Computed values

Calculations on the (1 1 0) face of La-In-Ga compound La2InGa (P4/mmm, no. 123) (5.4 Å film) with hybrid DFT (HSE06) yield a calculated band-gap energy of 0.00 eV.

With r2SCAN+D3(BJ), we obtain for a C_B center in Sc3TlB (scandium thallium boride) (R-3m, no. 166) (1 in 7) a ΔE_sub of -1.69 eV.